Computed values

Crystal, Case, Method, Remark, Result
the gas-phase reaction TiCp2Cl2 + NH3 → TiCp2Cl(NH2) + HCl, -, CCSD(T)//PBE0-D3(BJ), not checked against measurements, ΔrH(298 K) 79.2 kJ mol⁻¹
the gas-phase reaction Si(CH3)3(NHSi(CH3)3) + SiF(OSiH3)3 → SiF(CH3)3 + Si(CH3)3(NHSi(OSiH3)3), second reactant: a molecular model of a fluoride; surface modeled: silica, PW6B95-D3(BJ)//ωB97X-D3(BJ), not checked against measurements, reaction enthalpy ΔH_r (298 K) -21.3 kJ mol⁻¹
protonolysis reaction SiHCl3(g) + CH3OH(g) → SiCl3OCH3(g) + H2(g), -, CCSD(T)//ωB97X-D3(BJ), -, reaction enthalpy ΔH_r (298 K) -106.3 kJ mol⁻¹
gas-phase reaction InMe2(dmp) + H2O → InMe2(OH) + NMe2Pr, dmp: 3-dimethylaminopropyl, PBE0-D3(BJ), not checked against measurements, ΔrH(298 K) -1.5 kJ mol⁻¹; reaction entropy at a temperature of 298 K and a pressure of 1 bar 57 J/(mol K)